Computed values

We ran r2SCAN on Bi incorporated on the Se sublattice (next to 1 Ca, 4 Mg and 1 Mn) in CaMg2MnSe4 (Fmmm, orthorhombic) (site fraction 1/16) and found that its lattice constant a is 8.006 Å, its unit cell dimension b is 8.016 Å, its unit-cell edge length c is 11.14 Å, its mean distance between the dopant and its 6 nearest neighbours is 2.916 Å and its volume change per atom is 2.054 %. When the (100) surface of BaPdSn3 (I4mm) (4.9 Å film) is calculated with vdW-DF-cx, the N(E) within ~0.2 eV of EF is 0.851 states/eV per atom. We ran MACE-MPA-0 (machine-learned potential) on Zr2Nb2Pd (I4/mmm) and found that its elastic stiffness constant C44 is 35.63 GPa, its Poisson's ratio νH in the Hill approximation is 0.360, its polycrystalline longitudinal sound velocity is 4.765 km/s, its S-wave velocity of the polycrystalline material is 2.227 km/s and its Debye characteristic temperature from elastic data is 278.3 K. We ran LDA on Bi5SbSe2Te7 (P1, triclinic) and found that its calculated ε(lowest unoccupied) − ε(highest occupied) is 0.160 eV. When the (11-20) surface of MgSc2N (P63/mmc) (8.0 Å film) is calculated with r2SCAN, the surface formation energy is 1.38 J m-2. When Tl4InBr5 (I4/m, tetragonal) is calculated with PBEsol, the elastic stiffness constant C13 is 7.33 GPa, the elastic stiffness constant C33 is 48.48 GPa, the elastic stiffness constant C44 is 2.87 GPa, the Poisson's ratio νH in the Hill approximation is 0.347, the polycrystalline longitudinal sound velocity is 2.202 km/s and the S-wave velocity of the polycrystalline material is 1.066 km/s. When Ge incorporated on the Si sublattice (site 2 of 5) in ordered Sn0.2Si0.8 (Cm, monoclinic) (site fraction 1/24) is calculated with HSE06, the calculated largest energy gap near the Fermi level is 0.586 eV and the calculated ε(lowest unoccupied) − ε(highest occupied) is 0.586 eV. When Fe incorporated on the Mo sublattice (next to 4 Mo and 4 W) in ordered W0.25Mo0.75 (Fm-3m, cubic) (4.17% Fe doping) is calculated with LDA (remark: doubtful: the moment doesn't fit the electron count, so bands are partly filled on this k-mesh), the net μ_spin per cell is 2.818 μB and the maximum spin magnetic moment on a single atom is 2.121 μB. We ran optPBE-vdW on a neutral Zr vacancy defect (site 1 of 3) in Zr2S3 (P-31c, trigonal) (simulation box of 40 atoms) and found that its N(E) within ~0.4 eV of EF is 0.394 states/eV per atom. We ran HSE06 on NbPtCu (11-20) (P-6m2, hexagonal) (slab thickness = 6.5 Å) and found that its E_vac − EF is 4.73 eV. We ran HSE06 on a neutral P vacancy defect (site 1 of 2) in In8P5As2Sb (Amm2, orthorhombic) (supercell size: 32 atoms, reference: pure elements) (remark: doubtful: it includes the strain energy of another functional's geometry) and found that its E_f is 3.06 eV. We ran PBEsol on a neutral Rh vacancy in Sc4RhPdGa2 (R-3m) (32-atom cell) and found that its N(E) within ~0.4 eV of EF is 0.670 states/eV per atom.